First-principles data

According to r2SCAN+rVV10, an N atom (in C6H19HfN4; bonded to 2 H and N, and to Si of the surface) of the adsorbed product of the step O-Hf(NEtMe)3* + N2H4 → O-Hf(NEtMe)2(NHNH2)* + HNEtMe (earlier: Hf(NEtMe)4 binds at O-H and loses NEtMe as HNEtMe) on α-cristobalite SiO2(101) surface with 4.9 single silanol groups per nm² (coverage 0.61 per nm²) (remark: the product may have lower forms) has a bonded N–H distance of 1.02 angstrom, a nitrogen–nitrogen bond length of 1.44 angstrom, a d(N–Si_surf) of 2.10 angstrom and a vertical position with respect to the top non-H surface atom prior to adsorption of 0.5 angstrom.
According to HSE06 on r2SCAN+rVV10 geometries, the polar Pca2₁ phase of HfO2 with 6.25 cat.% Gd and 6.25 cat.% Ta (stress-free, one quasi-random Hf28Gd2Ta2O64 cell, uniform polarization reversal with the polar and spacer layers swapping roles) (remark: another path to the same state is lower; 4f levels left out) has a theoretical bandgap energy (at the transition state) of 5.81 eV.
At the ωB97M-V/SMD//B3LYP-D4 with 12 explicit outer waters and a learned potential's vibrations level, the aqueous conversion of [Cu(C2H2O2S)(H2O)2]⁻ (T-shaped, singlet, ligand bound by 1 thiol S) to [Cu(C2H2O2S)(H2O)]⁻ (T-shaped, singlet, ligand bound by 1 carboxyl O and 1 thiol S) (balanced by liquid water; ligand, in any protonation state: thioglycolate) (remark: not checked against measurements; unsure by about 10 kJ/mol) shows a standard free energy change ΔG° at 25 °C of 12.0 kJ mol⁻¹.
At the optB88-vdW//rev-vdW-DF2 level, the surface dissociation step CH3Cl* + * → CH3* + Cl* on Co/Si-terminated CoSi2(110) (remark: not checked against measurements) shows a reaction energy E_rxn, non-interacting separate adsorbates of -1.24 eV.
At the HSE06 on r2SCAN geometries level, an O atom (bonded to 3 In and 1 Zn; 3.74 Å from the defect) at interstitial H (charge -1; as a hydroxyl; nearest metals In at 2.4 Å, Zn at 2.6 Å, In at 2.8 Å, In at 2.8 Å and In at 3.1 Å) in non-crystalline In–Ga–Zn oxide with [In]:[Ga]:[Zn] = 4:1:1 (remark: such values missed their lab check; a learned potential made the glass; metals trap two of the electrons, and in HSE06 such forms are almost never as stable as charge +1; includes a lasting rearrangement of the glass) shows a C_Q(¹⁷O) of 2.36 MHz.
According to HSE06 on r2SCAN geometries, an O atom (neighbours Ga at 1.90 Å (which has 4 O), In at 2.14 Å (5 O), In at 2.19 Å (6 O); 3.43 Å from the defect) at an O vacancy (charge +1; the missing O was bonded to 1 In, 1 Ga and 2 Zn; nearest metals Ga at 1.9 Å, Zn at 2.2 Å, Zn at 2.2 Å, In at 2.4 Å and In at 3.5 Å) in amorphous In-Ga-Zn oxide (In:Ga:Zn = 3:2:1) (remark: not checked against measurements; a learned potential made the glass; it may ionize in a larger cell; this form is never the stable one in HSE06) has a ¹⁷O a_iso of -73.0 MHz, a smallest-magnitude principal value of the ¹⁷O hyperfine tensor of -58.0 MHz, a ¹⁷O HFC tensor principal value of intermediate magnitude of -59.0 MHz and a ¹⁷O hyperfine coupling A_zz (largest-magnitude principal value) of -102 MHz.
According to ωB97M-V//ωB97X-D3(BJ), IrF6⁺ → F⁺ + IrF5 in the gas phase (remark: not checked against measurements; includes a large, rough spin-orbit shift; far from the other functionals) has a 0 K dissociation energy of 6.76 eV.
At the RPBE//r2SCAN+rVV10 level, the etch step (*Si)3SiBr + HF(g) → (*Si)2SiBrF + *SiH (HF breaking the Si-Si back bond) on (111) surface of silicon with every outermost atom terminated by a single hydrogen atom (1.15 nm² cell) (remark: not checked against measurements) shows an E_ads = E(surface + reactant) − E(surface) − E(reactant) of -0.06 eV.
According to RPBE//rev-vdW-DF2, the reaction Ni(iPr-amd)2* → Ni(CH3CH(CH2)NC(CH3)NCH(CH3)CH3)(iPr-amd)* + H* on Al/Ni-terminated NiAl(110) precovered with 12.2 Al per nm² (1.64 nm² cell, iPr-amd: N,N'-diisopropylacetamidinate) (remark: the surface itself rearranges; the clean surface was searched harder than the layer; it binds differently on the clean surface) has a transition-state destabilization relative to the clean surface, both energies referenced to the gas (positive = less stable) of -1.49 eV.
According to LAK ΔSCF on r2SCAN geometries, a Ga atom (neighbours O at 1.90, 1.93, 1.93 and 1.98 Å; H at 1.68 Å; nearest metal Zn at 3.03 Å; 1.68 Å from the defect) at an O vacancy holding one H (charge -1; as H on metal; the missing O was bonded to 2 In and 1 Ga; nearest metals In at 1.4 Å, In at 2.1 Å, Ga at 2.7 Å, Ga at 3.2 Å and Zn at 3.2 Å) in low-density non-crystalline InGaZnO4 (mass density 5.53 g/cm³) (remark: not checked against measurements; a learned potential made the glass; it may ionize in a larger cell; metals trap two of the electrons, and in HSE06 such forms are almost never as stable as charge +1; without the cell's charged background, about 0.2 eV higher per unit of positive charge) has a Ga 2p chemical shift in binding energy, referenced to the average of all Ga sites in the defect-free film of -0.47 eV.
According to LAK on r2SCAN geometries, an In atom (bonded to 5 O; 2.32 Å from the defect) at an O vacancy (charge +2; the missing O was bonded to 3 In; nearest metals In at 1.9 Å, In at 2.3 Å, In at 2.4 Å, In at 3.1 Å and Ga at 3.2 Å) in a-In-Ga-O (cation ratio In:Ga = 1:1) (remark: such values missed their lab check, which had only other elements; a learned potential made the glass) has a C_Q(¹¹⁵In) of 172 MHz.
According to RPBE on r2SCAN geometries, interstitial ruthenium in TaN (space group P-6m2, No. 187) (remark: not checked against measurements) has an impurity formation energy of Ru with μ_Ru = E_bulk(Ru) of 10.79 eV.